Computed values

rearranged form of amorphous InGaZnO4 with OH, after adsorbing 6.9 HCl per nm², removal of one surface atom as InCl3(g), 1.16 nm² cell by HSE06//r²SCAN+rVV10 (remark: not checked against measurements; a rebuilt layer, which a real surface needn't reach; an upper bound; one patch of a glass that a learned potential made) → removal energy at the easiest site found, with any ligands taken from the surface 2.53 eV